DFT results

Formula & Case & Method & Remark & Isotropic static electronic polarizability [Å³] \\
\hline
gaseous ZrF4(C2H4) & name: (ethylene)tetrafluorozirconium & ωB97M-V without VV10//ωB97X-D3(BJ) & not checked against measurements & 9.09 \\
gaseous Si(nPr) & name: propylsilicon & ωB97M-V without VV10//ωB97X-D3(BJ) & not checked against measurements & 11.4 \\
gaseous nPrSH & name: 1-propanethiol & ωB97M-V without VV10//ωB97X-D3(BJ) & not checked against measurements & 9.08 \\
gaseous GeFCl3 & name: trichlorofluorogermane & ωB97M-V without VV10//ωB97X-D3(BJ) & not checked against measurements & 10.3 \\